RuFeNi2O6 (10-14) surface (R3) by r2SCAN+U (remark: may be polar) -> E_surf 1.30 J m-2
NbHfS (P4/nmm) by MS2 -> formation enthalpy -1.00 eV atom⁻¹
CuLa3O5 (P21/m) by r2SCAN meta-GGA -> volume 16.9 A^3/atom
MgAlPO4F2 (Pna21) by HSE06 hybrid DFT -> theoretical energy band gap 8.09 eV
MoMn2O5 (I41/amd) by r2SCAN+U -> volume 14.2 A^3/atom
BaN4 (Fmmm) by r2SCAN meta-GGA -> maximum atomic magnetic moment μ_max 0.14 Bohr magnetons, Js 0.00 T, absolute DOS spin polarization at EF 0.00 %, energy by which FM order is favored over the best competing order -19.9 meV per magnetic atom
Co3B (Cmcm), (010) surface by r2SCAN meta-GGA -> E_surf 2.45 J m-2
Zr3BaO4N2 (C2/m) by HSE06 hybrid DFT -> theoretical minimum direct energy gap 3.67 eV